With DFT (r2SCAN), we obtain for the (Ti_Hf + Zr_Hf) complex in hafnium(IV) oxide (Pca21) a (2+/1+) CTL above the VBM of -0.25 eV, a (1+/0) CTL above the VBM of -0.10 eV, a (0/1-) CTL above the VBM of 3.29 eV and a (1-/2-) CTL above the VBM of 4.33 eV.